Simulation summary

trigonal GaBiSO6 in P312, trigonal
functional: DD-r2SCANH
theoretical E_gap: 4.42 eV

Mg3Pt3Al2 in Immm, on the lattice of Mg3Pt3Zn2
functional: r²SCAN
average nearest-neighbor distance: 2.588 Å
average Al-site bond length (12 nearest neighbors): 2.740 Å